Computed values

GGA-PBEsol run on hexagonal V₃SiC₂ (P6₃/mmc) finished: modulus of rigidity = 138 GPa, E = 348 GPa
r2SCAN+rVV10 run on RbBiCdTe3 (Cmcm) finished: modulus of rigidity = 14 GPa, E = 34 GPa
r2SCAN meta-GGA run on La2O2Te (I4/mmm) finished: modulus of rigidity = 36 GPa, E = 92 GPa
r2SCAN meta-GGA run on trigonal calcium tin oxide (Ca₉Sn₃O₂) (P3̄m1) finished: modulus of rigidity = 43 GPa, E = 100 GPa
r2SCAN meta-GGA run on hexagonal EuAg₄Ga intermetallic (P6̄m2) finished: modulus of rigidity = 25 GPa, E = 68 GPa
r2SCAN+rVV10 run on cubic Hf₆Co₂₃ intermetallic (Fm3̄m) finished: modulus of rigidity = 96 GPa, E = 247 GPa
r2SCAN meta-GGA run on tetragonal TiGeO₄ (P4̄2₁m) finished: modulus of rigidity = 131 GPa, E = 333 GPa
r2SCAN+rVV10 run on cubic lead platinum telluride (PbPtTe) (P2₁3) finished: modulus of rigidity = 45 GPa, E = 117 GPa
r2SCAN meta-GGA run on tetragonal Ti₆C₂N (P4₂/mnm) finished: modulus of rigidity = 124 GPa, E = 309 GPa
r2SCAN meta-GGA run on monoclinic Ge₃As₂P (C2/m) finished: modulus of rigidity = 19 GPa, E = 45 GPa
GGA-PBEsol run on Ti2WSi2 (P4/mbm) finished: modulus of rigidity = 125 GPa, E = 308 GPa
r2SCAN meta-GGA run on rhombohedral Ni₅Cu₃ intermetallic (R3̄m) finished: modulus of rigidity = 84 GPa, E = 220 GPa